body-centered cubic Ta, (1 1 0) slab, t_film = 9.3 Å
functional: MS2
remark: doubtful: it includes the strain energy of another functional's geometry
surface energy: 2.66 J/m²
lab value: Ta (Im-3m): mean surface energy 2.5 J/m² (at the melting point)

cinnabar-type HgTe, (10-10) slab, t_film = 10.9 Å
functional: DFT (PBE)
surface energy: 0.14 J/m²